First-principles data

We ran GGA-PBEsol on SnPbSr₂O₆ (P2₁/c, no. 14) and found that its hole effective mass (harmonic mean over directions) is 2.209 m0, its Hill shear modulus is 63.68 GPa, its Hill-averaged Young's modulus is 164.7 GPa, its polycrystalline Poisson's ratio ν (Hill average) is 0.293 and its polycrystalline P-wave velocity is 5.532 km s⁻¹.
When Cu₂MgSr (P6₃/mmc, no. 194) is calculated with r²SCAN, the a is 4.466 Å and the unit-cell edge length c is 10.63 Å.
We ran HSE on the (001) facet of Co₂Fe₃ (I4/mmm, no. 139) (t_film = 14.1 Å) (remark: doubtful: it includes the strain energy of another functional's geometry) and found that its surface energy is 2.6 J m-2.
When the (100) facet of Y₄MgTe₅ (I4/m, no. 87) (t_film = 9.6 Å) is calculated with r²SCAN, the workfunction is 3.1 eV.
When a nanosheet of ordered HfS₀.₅Te₁.₅ (C2/m, no. 12) (2-layer-thick film) is calculated with r2SCAN+SOC, the calculated energy gap is 0.0 eV.
When Co₄Ir (I4/m, no. 87) is calculated with PBEsol+SOC, the electronic density of states near the Fermi level (within about 0.2 eV) is 1.561 states/eV per atom, the max. atomic spin moment m_s is 1.565 μ_B and the maximum on-site orbital magnetic moment (absolute value) is 0.099 μ_B.
When a neutral hafnium antisite on the nickel site in Ni₂TaHf₃ (Fmm2, no. 42) (cell size N_atoms = 36) is calculated with r²SCAN, the average outward relaxation of the first-neighbor shell around the defect is 0.137 Å and the maximum host-atom displacement is 0.228 Å.
We ran PET-OMat-S (machine-learned potential) on a gallium atom occupying a tin lattice site in chalcopyrite SnCdAs₂ (I4̄2d, no. 122) (substitution level 1/8) and found that its ΔE_sub is -0.1 eV.
When the (112̄0) facet of VTa₃N₄ (P6̄m2, no. 187) (t_film = 5.8 Å) is calculated with r²SCAN, the workfunction is 4.3 eV.
When a neutral Pb vacancy in Pb2HgS2I2 (C2/m) (35-atom cell, from the pure elements) is calculated with rVV10 (remark: doubtful), the formation energy E_f is 3.4 eV.
When a (100) film of V3Ga2 (about 10 Å thick, with In for the outermost Ga) is calculated with HSE, the calculated energy gap is 0.0 eV.
We ran HSE on a neutral silver vacancy defect in InAg₂Au₃ (Pmmn, no. 59) (24-site supercell, all Δμ = 0 relative to the elemental phases) (remark: doubtful: it includes the strain energy of another functional's geometry) and found that its formation energy E_f is 0.5 eV.
We ran GGA-PBEsol on InRh₄Mg₅ (P4/mmm, no. 123) and found that its stiffness matrix element C33 is 104.3 GPa, its stiffness matrix element C44 is 61.20 GPa, its polycrystalline Poisson's ratio ν (Hill average) is 0.264, its polycrystalline P-wave velocity is 4.861 km s⁻¹, its polycrystalline transverse sound velocity is 2.753 km s⁻¹ and its elastic Debye temperature θ_D is 361.5 K.
We ran vdW-DF3-opt2 on the (101) facet of In₂BaTe₄ (P4/nbm, no. 125) (t_film = 13.6 Å) and found that its calculated lowest direct bandgap is 1.048 eV.
When SnIn₂S (I4̄2d, no. 122) is calculated with PET-OMat-S (machine-learned potential), the Hill shear modulus is 14.61 GPa, the Hill-averaged Young's modulus is 38.51 GPa, the stiffness matrix element C11 is 46.15 GPa, the stiffness matrix element C12 is 30.51 GPa, the stiffness matrix element C13 is 28.52 GPa and the stiffness matrix element C33 is 49.31 GPa.
When a gallium atom occupying a platinum lattice site in Pd₆PtCr (P4/mmm, no. 123) (substitution level 1/4) is calculated with r2SCAN+SOC (remark: doubtful), the total magnetic moment per cell is 10.74 μ_B.
We ran HSE on Ge substituting for Si in Fe5B2Si (Fmmm) (1 in 4) and found that its electronic density of states near the Fermi level (within about 0.4 eV) is 0.279 states/eV per atom, its spin polarisation near the Fermi level is -35.28 %, its total magnetic moment per cell is 48.31 μ_B and its max. atomic spin moment m_s is 2.808 μ_B.
When a neutral oxygen vacancy defect in a sheet of ScOBr (cell size N_atoms = 24) is calculated with r²SCAN, the VBM depth below vacuum is 5.5 eV.
When a neutral selenium vacancy defect (site 7 of 8) in MoNbTi₂Se₈ (Cm, no. 8) (cell size N_atoms = 24) is calculated with r2SCAN+rVV10 (remark: doubtful: the cells may be in different spin or electronic states, so their differences needn't come from the stated change), the electronic density of states near the Fermi level (within about 0.4 eV) is 0.458 states/eV per atom and the max. atomic spin moment m_s is 0.449 μ_B.
When ordered MnAl₀.₅Ga₂.₅ (C222, no. 21) is calculated with r²SCAN, the calculated energy gap is 0.0 eV.
When a lead atom occupying a niobium lattice site in Nb₂BaO₆ (Pbam, no. 55) (substitution level 1/8) is calculated with r2SCAN+rVV10, the ΔE_sub is 9.3 eV.
When In₂PdRh (P4/mmm, no. 123) is calculated with MS-PBEl, the electronic density of states near the Fermi level (within about 0.4 eV) is 0.439 states/eV per atom.
When Al₃Ru₂ (Fmmm, no. 69) is calculated with GGA-PBEsol, the calculated energy gap is 0.0 eV.
When the (001) facet of BiOsSe (P2₁/c, no. 14) (t_film = 12.0 Å) is calculated with optPBE-vdW, the workfunction is 4.6 eV.